First-principles data

Cs3LiCe2Te6 (C2/m, monoclinic) by r²SCAN+rVV10 -> energy above the convex hull 89 meV/atom, cohesion energy 3.68 eV per atom, density ρ 5.06 g/cm3, energy of formation including the spin-orbit interaction -1.375 eV per atom
Co4CuGa5 (P4/mmm, tetragonal) by r2SCAN -> normalized volume derivative of the magnetic moment, (V/M)(dM/dV) 2.28, hydrostatic bulk modulus 168 GPa
Zr7Ru3 (P63mc, hexagonal) by r2SCAN -> ΔE_f -0.34 eV per atom
La3Cu4 (Cmcm, orthorhombic) by r2SCAN -> optical absorption per unit volume of a small spherical particle in water between 400 and 700 nm 22 μm²/μm³, optical absorption per unit volume of a small spherical particle in water between 700 and 1350 nm 4.0 μm²/μm³
ScVB4 (P6/mmm, hexagonal) by r2SCAN (remark: metallic, and in good metals electrons carry most of the heat) -> electronic thermal conductivity κ_e at 300 K estimated using the Wiedemann-Franz law 68 W/mK, Pugh's ratio B/G 0.97, P-wave velocity V_P 11.4 km s⁻¹, transverse acoustic velocity 7.49 km s⁻¹, average sound velocity 8.20 km s⁻¹, Debye temperature θ_D 1184 K, κ_min 3.4 W/mK
LaNpN3 (Imma, orthorhombic) by r²SCAN shifted to the HSE06 gap -> refractive index for 589 nm light polarised parallel to the a-axis 3.67, n (E ∥ b, λ = 589 nm) 3.69, index of refraction along c at a wavelength of 589 nm 3.77
Gd2Ge2O7 (P1, triclinic) by r2SCAN -> second-order elastic constant C44 54.4 GPa, second-order elastic constant C55 33.8 GPa, second-order elastic constant C66 40.2 GPa, second-order elastic constant C14 -16.1 GPa, second-order elastic constant C15 5.1 GPa, second-order elastic constant C16 -13.6 GPa
AsTe3 (Cmmm, orthorhombic) by r²SCAN+rVV10 -> first-neighbor distance r(As–Te) 2.94 angstrom
BaCaIn2Sn2 (P-3m1, trigonal) by r2SCAN -> ΔE_f -0.58 eV per atom
Ca3YSn12 (P4/mmm, tetragonal) by r2SCAN -> theoretical band-gap energy 0.00 eV
Sc4Zn2Ga5 (P2/m, monoclinic) by r2SCAN -> interband ε_2 at 3 eV 15, interband ε_2 at 5 eV 10
Y2PtGe2 (C2/m, monoclinic) by r2SCAN -> average Bader volume of Y 16.0 Å^3, average Bader volume of Pt 25.6 Å^3, average Bader volume of Ge 23.4 Å^3
Tl2SrCl4 (P4122) by r²SCAN+rVV10 -> energy above the convex hull 80 meV/atom, cohesion energy 3.58 eV per atom, density ρ 4.70 g/cm3, energy of formation including the spin-orbit interaction -1.823 eV per atom
LaPtBi (P63mc, hexagonal) by r²SCAN+rVV10 -> N(E_F) 0.11 per eV per atom
FeIn2Te3Se (P1, triclinic) by HSE06 -> theoretical band-gap energy 1.74 eV
LaGa2 (P6/mmm, hexagonal) by r2SCAN -> elastic shear modulus 57.8 GPa, modulus of elasticity in tension 137 GPa, Poisson ratio 0.19, density ρ 6.44 g/cm3, hydrostatic bulk modulus 71.9 GPa, universal anisotropy index (5G_V/G_R + K_V/K_R − 6) 0.11
MgNb4Rh5 (P4/mmm, tetragonal) by r2SCAN -> elastic shear modulus 73.8 GPa, modulus of elasticity in tension 197 GPa, Poisson ratio 0.34, density ρ 9.76 g/cm3, hydrostatic bulk modulus 200 GPa, universal anisotropy index (5G_V/G_R + K_V/K_R − 6) 0.52
LiSO3Br (C2/m, monoclinic) by r²SCAN+rVV10 -> mean atomic volume 17.0 Å³/atom
Y2RuPdGa4 (Amm2, orthorhombic) by r2SCAN -> Ga–Ga nearest-neighbor distance 2.56 angstrom, first-neighbor distance r(Ru–Ga) 2.61 angstrom, first-neighbor distance r(Pd–Ga) 2.63 angstrom, first-neighbor distance r(Y–Ru) 2.88 angstrom, first-neighbor distance r(Y–Pd) 2.91 angstrom
Cs2LiAcCl6 (Fm-3m, cubic) by r2SCAN -> electronic band gap at the r2SCAN level without SOC 6.02 eV
Y3Mg2RuIr2Zn (Amm2) by r2SCAN -> principal EFG component V_zz at the Mg site -0.85 ×10²¹ V/m², (V_xx − V_yy)/V_zz at the Mg site 0.09, magnitude of e²qQ/h at the Mg site 4.10 MHz, frequency of the uppermost Mg NQR line 1.23 MHz, principal EFG component V_zz at the Ru site 4.13 ×10²¹ V/m², (V_xx − V_yy)/V_zz at the Ru site 0.52
CdNiRhF6 (P-31c) by r²SCAN+U -> mean atomic volume 13.2 Å³/atom
GaPCl (R-3m, rhombohedral) by r²SCAN+rVV10 -> ΔE_f -0.80 eV per atom
La2Si2I (Imma, orthorhombic) by r²SCAN+rVV10 -> ΔE_f -1.08 eV per atom